Simulation summary

CsTi3O6 (space group Immm) by r2SCAN => bulk modulus 77 GPa